Calculations on Cs8O3Cl2 (No. 12) with r2SCAN+rVV10 shifted to the HSE06 gap yield a calculated absorption edge offset above E_g of 0.49 eV, an absorption threshold for vertical transitions at α = 10 μm⁻¹ of 3.70 eV, a direct optical absorption coefficient α at λ = 589 nm of 0.00 per μm and an ideal solar cell efficiency for a 0.5 μm thick absorber with direct absorption only of 7.5 %.

Calculations on K3AgCr2O8 (No. 164) with r2SCAN + spin-orbit coupling yield an energy separation of the spin-split valence bands of 0.00 meV, a coefficient α of the SOC-induced valence-band spin splitting of 0.00 eV Å, a spin-splitting energy ΔE (CB) of 0.00 meV and a spin-splitting coefficient α for conduction electrons of 0.00 eV Å.